Calculated properties

ZrO₂:Be (Pca2₁, 3.12% cation-site substitution, 1.56% of O sites vacant for charge balance), (111) film, +2% biaxial strain, one Zr₃₁BeO₆₃ SQS by r2SCAN+rVV10 (remark: not checked against measurements) → lattice constant a 5.314 Å, lattice constant b 5.120 Å, lattice constant c 5.098 Å
diamond cubic Si, Zr interstitial (Zrᵢ), charge 0, spin 1, about C3v symmetry, nucleus: Zr with 10 Si at 2.48 to 2.83 Å, part of the defect and with the most spin by HSE06 (remark: the ground state is unsure; not fully relaxed) → net spin on the atom (in its Voronoi cell) 0.583 electrons, net s spin on the atom (in its PAW sphere) 0.030 electrons, net p spin on the atom (in its PAW sphere) -0.001 electrons, net d spin on the atom (in its PAW sphere) 0.347 electrons
CH₃C(O)O* + O* -> CH₂C(O)O* + OH* on Mo (321) by r2SCAN+rVV10//rev-vdW-DF2 (remark: not checked against measurements) → reaction energy (each species adsorbed separately) 0.40 eV
Ru(0001), with a quarter layer of O in hcp hollows (2×2), etch step *Ru + *OH + HF(g) → *Ru-F + H2O(g) (HF turning OH into H2O; once the site has reacted with 1 HF), in-plane supercell area: 1.01 nm2 by RPBE//r2SCAN+rVV10 (remark: not checked against measurements; a better way to the gas may need less; no saddle was found; the barrier from the intact adsorbed state is unknown) → overall barrier (largest rise from any state to a later one, desorption included) 0.75 eV
gaseous Al(MeCp)Me, name: methyl(methylcyclopentadienyl)aluminium by ωB97M-V without VV10//ωB97X-D3(BJ) → dipole moment 1.20 D
amorphous InGaZnO4 of low density (5.24 g/cm³), O atom (neighbours Ga at 1.87 Å (which has 4 O), Zn at 1.96 Å (4 O), In at 2.04 Å (5 O)), defect-free, quenched sample 3 by r2SCAN (remark: not checked against measurements; a learned potential made the glass) → initial-state O 1s binding-energy shift (relative to its element's mean in the defect-free film) 0.00 eV
P4mm polymorph of PbTiO₃ in the bulk, at -3% biaxial strain in its (001) plane by HSE06 on r2SCAN+rVV10 geometries (remark: not checked against measurements) → computed band gap 3.0 eV
GaN(101̄0) surface with each top-layer Ga capped by one NH₂ and each top-layer N by one H, band of the scissor of NH2 bonded to Ga (6 modes per cell), slab model with a cell area of 1.0 nm² by rev-vdW-DF2 (remark: not checked against measurements) → infrared intensity (per cell, field normal to the surface) 53 km/mol
B20 CoSi, Sn substituting for Co (Sn_Co) by RPBE (remark: not checked against measurements) → relaxation volume 16.2 Å³, slope of the formation energy with tensile biaxial strain in the (001) plane -253 meV/%, slope of the formation energy with tensile strain under uniaxial stress along [100] -91 meV/%
amorphous In-Ga-Zn-O (In:Ga:Zn = 5:1:6), In atom (bonded to 6 O; to 5 O without the defect; 2.75 Å from the defect) at interstitial H (charge -1; as a hydroxyl; nearest metals Zn at 2.4 Å, Zn at 2.5 Å, Zn at 2.5 Å, Ga at 2.7 Å and In at 2.8 Å) by LAK on r2SCAN geometries (remark: such values missed their lab check, which had only other elements; a learned potential made the glass; it may ionize in a larger cell; metals trap two of the electrons, and in HSE06 such forms are almost never as stable as charge +1; includes a lasting rearrangement of the glass) → quadrupole coupling C_Q of ¹¹⁵In -148 MHz
3C-SiC in F4̄3m, No. 216, Ca substituting for Si (Ca_Si), defect charge +1, spin moment 3 μ_B, phonon-electron scattering not included by PBEsol (partly with r2SCAN force constants) + T-matrix and Boltzmann transport (remark: the same calculation in r2SCAN missed its lab check on dopants that give free carriers; the defect's scattering is probably a little low; leaves out scattering by the defect's spin or reorientation; may not be converged in the phonon mesh; from a small supercell, whose images affect the defect strongly) → threshold defect concentration (lowering the lattice thermal conductivity at 300 K by 10%) 1.8e+18 cm⁻³, threshold defect concentration (lowering the lattice thermal conductivity at 300 K by 50%) 4.5e+19 cm⁻³
electron-impact dissociative attachment of CuCl(OH₂) gas forming Cu(OH₂) and Cl⁻ by PBE0-D3(BJ)//ωB97X-D3(BJ) (remark: not checked against measurements) → thermochemical threshold energy at 0 K 1.08 eV
gas-phase reaction CrCp2 + NH3 → CrCp(NH2) + CpH by transition-state theory on PBE0-D3(BJ) (remark: not checked against measurements; a ground state's spin is unsure; the products need a change of spin; the barrier from the reactants' complex may be much higher) → log10 of the rate per molecule in s⁻¹ under 100 Pa of the co-reactant (200 °C) -15.3, log10 of the rate per molecule in s⁻¹ under 100 Pa of the co-reactant (300 °C) -12.2, log10 of the rate per molecule in s⁻¹ under 100 Pa of the co-reactant (400 °C) -10.0
beta-Si₃N₄, Zn substituting for Si (Zn_Si), net spin moment: 1 μB for charge +1, 2 μB for charge 0 by HSE06 + one-dimensional multiphonon theory (remark: the spin is unsure; a lower electronic state was found; one vibration describes it poorly; other routes probably dominate; such values missed their lab check badly, and real capture can be far faster) → direct multiphonon capture cross-section at 300 K (electron capture at charge +1) 2e-20 cm², direct multiphonon capture cross-section at 150 K (electron capture at charge +1) 3.1e-20 cm², direct multiphonon capture cross-section at 450 K (electron capture at charge +1) 2.1e-20 cm², direct multiphonon capture coefficient at 300 K (electron capture at charge +1) 2.7e-13 cm³/s, activation energy of the capture cross-section near 300 K (electron capture at charge +1) -0.01 eV
wurtzite AlN with Ca on 4.17% of the cation sites and Sn on 4.17% of the cation sites, stress-free, one quasi-random Al44Ca2Sn2N48 cell by r2SCAN+rVV10 → effective coordination number of Al 4.0, mean bond length of Al 1.896 Å, effective coordination number of Ca 4.0, mean bond length of Ca 2.223 Å, effective coordination number of Sn 4.0, mean bond length of Sn 2.043 Å
monoclinic HfO2 in P21/c, interstitial Mo, net spin 0 μB at charge 0 and 1 μB at charge -1, in a metastable form at charge 0 by HISS (remark: a lower electronic state was found; such values missed their lab check) → relaxation energy (charge 0, from the geometry of charge -1) 1.07 eV, Huang Rhys factor (charge 0, from the geometry of charge -1) 36, effective phonon energy (charge 0, along the 0/-1 configuration coordinate) 24 meV, relaxation energy (charge -1, from the geometry of charge 0) 1.30 eV, Huang Rhys factor (charge -1, from the geometry of charge 0) 54, effective phonon energy (charge -1, along the 0/-1 configuration coordinate) 20 meV
gas-phase reaction WOCl4(NH3) → WOCl4 + NH3 by a collision-limit estimate on CCSD(T)//PBE0-D3(BJ) (remark: not checked against measurements) → log10 of an upper bound on the high-pressure rate constant in s⁻¹ (200 °C) 6.1, log10 of an upper bound on the high-pressure rate constant in s⁻¹ (300 °C) 7.9, log10 of an upper bound on the high-pressure rate constant in s⁻¹ (400 °C) 9.1
a-SiO₂ with a surface OH coverage of 4.1 per nm², tricarbonyl(trimethylenemethane)ruthenium adsorbed on a full inhibitor layer of 2,2,6,6-tetramethyl-3,5-heptanedione (enol) (bound by Hthd + OH* → C11H19O2* + H2O; 1.4 per nm²), less one molecule per cell,, 1.45 nm² periodic slab model by transition-state theory on ωB97M-V//r2SCAN+rVV10 (remark: not checked against measurements; one patch of a glass that a learned potential made; the slab has a lower form; with estimated vibrations) → Arrhenius activation energy of molecular desorption (250 °C) 0.77 eV, log10 of the rate constant of molecular desorption in s⁻¹ (150 °C) 8.4, log10 of the rate constant of molecular desorption in s⁻¹ (250 °C) 10.2, log10 of the rate constant of molecular desorption in s⁻¹ (350 °C) 11.3
(0001)-oriented α-Al₂O₃ with a hydroxylated surface, 15.3 bridge-bonded OH per nm², reaction O-H* + Ir(acac)3 → O-Ir(acac)2* + Hacac (first ligand exchange), 1.37 nm² simulation cell by ωB97M-V//r2SCAN+rVV10 (remark: r2SCAN+rVV10 missed its lab check on barriers; a higher saddle may lie on the way; crowded by its periodic images) → activation barrier (from the adsorbed state) 1.36 eV, reverse barrier (from the adsorbed products) 0.02 eV
free-standing (101) slab of polar orthorhombic (Pca21) ZrO₂ with 8 cation layers, polarization along c, 2 F⁻ adsorbed on the positive surface and 2 O replaced by F on the negative surface per 37 Å² cell by r2SCAN+rVV10 (remark: not checked against measurements) → mean cation Bader charge in cation layer 7 (counted from the polarization's positive face) 2.68 e, mean cation Bader charge in cation layer 8 (counted from the polarization's positive face) 2.64 e
Al(N(CH₃)₂)2I(ads) on aluminum-terminated γ-TiAl(110) by optB88-vdW//rev-vdW-DF2 (remark: the same calculation in rev-vdW-DF2 missed its lab check on binding energies) → harmonic free energy of adsorption at 10 Pa (200 °C) -1.32 eV, harmonic free energy of adsorption at 10 Pa (300 °C) -1.00 eV, harmonic free energy of adsorption at 10 Pa (400 °C) -0.67 eV
amorphous In-Ga-Zn oxide (In:Ga:Zn = 4:1:1), O atom (bonded to 3 In and 1 Zn; 3.20 Å from the defect) at interstitial H (charge +1; as a hydroxyl; nearest metals Ga at 2.5 Å, In at 2.5 Å, In at 2.5 Å, Zn at 2.7 Å and In at 3.3 Å) by r2SCAN (remark: not checked against measurements; a learned potential made the glass; without the cell's charged background, about 0.2 eV higher per unit of positive charge; with the core hole its sign may differ) → initial-state O 1s binding-energy shift (relative to its element's mean in the defect-free film) 0.24 eV, initial-state O 1s binding-energy shift (relative to the same atom without the defect) 0.43 eV
the reactant complex of the gas-phase reaction HfCpCl3 + HOSiH2OSiH2OH → Hf(OSiH2OSiH2OH)Cl3 + CpH, singlet; second reactant: a molecular model of a pair of neighbouring silanols; surface modeled: silica by r2SCAN-D4//ωB97X-D3(BJ) (remark: not checked against measurements) → enthalpy at 298 K relative to the separated reactants -81.9 kJ/mol
amorphous In-Ga-Zn oxide (In:Ga:Zn = 1:1:4), In atom (bonded to 5 O; 3.40 Å from the defect) at an O vacancy holding two H (charge +2; as one H on metal and a hydroxyl; the missing O was bonded to 1 In and 3 Zn; nearest metals Zn at 1.9 Å, Zn at 2.0 Å, Zn at 2.4 Å, In at 2.6 Å and Ga at 3.1 Å) by r2SCAN (remark: such values missed their lab check, which had only other elements; a learned potential made the glass) → quadrupole coupling C_Q of ¹¹⁵In -275 MHz, field-gradient asymmetry η 0.25